Simulation summary

Q: What does DFT (PBEsol) give for ordered In₂.₅Ga₀.₅S₄ [I-4, no. 82] (P = 2 GPa) (remark: without LO-TO splitting)?
A: The highest optical phonon frequency at Γ is 313 1/cm.

Q: What does DFT (PBEsol) give for BeCd3Te4 [R3m] (remark: without LO-TO splitting)?
A: The highest optical phonon frequency at Γ is 461 1/cm.

Q: What does PET-OMat-S (machine-learned potential) give for SrAuCuGe₂ [I-4m2, no. 119] (+0.75% biaxial strain parallel to (001)) (remark: without LO-TO splitting)?
A: The highest optical phonon frequency at Γ is 202 1/cm.

Q: What does DFT (r2SCAN) give for ordered Rb₀.₅Na₀.₅CdP [P4mm, no. 99] (remark: without LO-TO splitting)?
A: The highest optical phonon frequency at Γ is 258 1/cm.

Q: What does DFT (PBEsol) give for In4NP3 [Amm2] (remark: without LO-TO splitting)?
A: The highest optical phonon frequency at Γ is 444 1/cm.

Q: What does r2SCAN+D4 give for KCuCl2 [I-42d] (+1.5% biaxial strain in the (001) plane) (remark: without LO-TO splitting)?
A: The highest optical phonon frequency at Γ is 261 1/cm.

Q: What does DFT (PBEsol) give for Zn₆S₃Se₂Te [P-4m2, no. 115] (remark: without LO-TO splitting)?
A: The highest optical phonon frequency at Γ is 309 1/cm.

Q: What does DFT (r2SCAN) give for NaFeS3 [R-3] (+1% biaxial strain in the (0001) plane) (remark: without LO-TO splitting)?
A: The highest optical phonon frequency at Γ is 412 1/cm.

Q: What does r2SCAN+D3(BJ)-ATM give for KP₃ [I4/mcm, no. 140] (remark: without LO-TO splitting)?
A: The highest optical phonon frequency at Γ is 819 1/cm.

Q: What does DFT (PBEsol) give for BeAg₂SnS₄ [I-4, no. 82] (remark: without LO-TO splitting)?
A: The highest optical phonon frequency at Γ is 520 1/cm.

Task: estimate the rVV10 result for AlSCl [P3m1, no. 156] (remark: without LO-TO splitting).
Answer: highest optical phonon frequency at Γ 554 1/cm

Q: What does DFT (r2SCAN) give for Au₃GaAlSb₅ [R3m, no. 160] (at the lattice parameters of In₃GaAlSb₅) (remark: without LO-TO splitting)?
A: The highest optical phonon frequency at Γ is 267 1/cm.

Q: What does DFT (PBEsol) give for ordered Ge₀.₄Si₀.₆ [R3m, no. 160] (remark: without LO-TO splitting)?
A: The highest optical phonon frequency at Γ is 483 1/cm.

Q: What does hybrid DFT (HSE06) give for YNi₄In [F-43m, no. 216] (remark: without LO-TO splitting)?
A: The highest optical phonon frequency at Γ is 296 1/cm.

Task: estimate the r2SCAN+D3(BJ) result for CuNCO [P21/m] (remark: without LO-TO splitting).
Answer: highest optical phonon frequency at Γ 2291 1/cm

Q: What does hybrid DFT (HSE06) give for Y₂FeZnC [P4/mmm, no. 123] (under uniaxial strain of +3.6% in the [110] direction, other dimensions fixed) (remark: without LO-TO splitting)?
A: The highest optical phonon frequency at Γ is 675 1/cm.

Q: What does DFT (PBEsol) give for ordered Sn₀.₄Si₀.₄Ge₀.₂ [R3m, no. 160] (uniaxial strain ε = -1.6% along [0001]) (remark: without LO-TO splitting)?
A: The highest optical phonon frequency at Γ is 398 1/cm.

Task: estimate the HSE06+D3(BJ) result for NbOCl₂Br [C2/m, no. 12] (remark: without LO-TO splitting).
Answer: highest optical phonon frequency at Γ 421 1/cm

Q: What does PET-OMat-S (machine-learned potential) give for Ti3NbAl2C2 [P3m1] (remark: without LO-TO splitting)?
A: The highest optical phonon frequency at Γ is 654 1/cm.

Q: What does DFT (PBEsol) give for La2AgCu [P4/mmm] (remark: without LO-TO splitting)?
A: The highest optical phonon frequency at Γ is 118 1/cm.

Task: estimate the r2SCAN+D3(BJ) result for CaClI [C2/m, no. 12] (P = 1 GPa) (remark: without LO-TO splitting).
Answer: highest optical phonon frequency at Γ 252 1/cm

Q: What does DFT (PBEsol) give for Pd4Zn2InSn [P4/mmm] (remark: without LO-TO splitting)?
A: The highest optical phonon frequency at Γ is 191 1/cm.

Q: What does vdW-DF2 give for O1-NiO2 [P-3m1] (+1.6% uniaxial strain along [1-100]) (remark: doubtful: it relaxed to a cell whose proportions differ from the given one's by over 8%; without LO-TO splitting)?
A: The highest optical phonon frequency at Γ is 587 1/cm.

Task: estimate the hybrid DFT (HSE06) result for NbCuAg [P6₃/mmc, no. 194] (remark: without LO-TO splitting).
Answer: highest optical phonon frequency at Γ 231 1/cm

Q: What does DFT (r2SCAN) give for K₂YBiS₄ [P2/m, no. 10] (uniaxial strain ε = +1.5% along [100]) (remark: without LO-TO splitting)?
A: The highest optical phonon frequency at Γ is 266 1/cm.

Q: What does hybrid DFT (HSE06) give for Y2LuGaO [P4/mmm] (at 15 GPa) (remark: without LO-TO splitting)?
A: The highest optical phonon frequency at Γ is 550 1/cm.

Task: estimate the DFT (PBEsol) result for NbRuIr [P6₃/mmc, no. 194] (remark: without LO-TO splitting).
Answer: highest optical phonon frequency at Γ 239 1/cm

Q: What does DFT-LDA give for ZnPtSn [F-43m] (remark: without LO-TO splitting)?
A: The highest optical phonon frequency at Γ is 169 1/cm.

Q: What does DFT (r2SCAN) give for RbScTe2 [R-3m] (+1% uniaxial strain along [1-100]) (remark: without LO-TO splitting)?
A: The highest optical phonon frequency at Γ is 233 1/cm.

Task: estimate the Stillinger-Weber (force field) result for CdHg4Se5 [Imm2] (remark: without LO-TO splitting).
Answer: highest optical phonon frequency at Γ 239 1/cm

Q: What does MACE-MPA-0 (machine-learned potential) give for AuGeTe₄ [C2/m, no. 12] (-2.4% biaxial strain parallel to (010)) (remark: without LO-TO splitting)?
A: The highest optical phonon frequency at Γ is 142 1/cm.

Q: What does DFT (PBEsol) give for FrK₃Br₄ [Cmmm, no. 65] (at the lattice parameters of FrRb₃Br₄) (remark: without LO-TO splitting)?
A: The highest optical phonon frequency at Γ is 112 1/cm.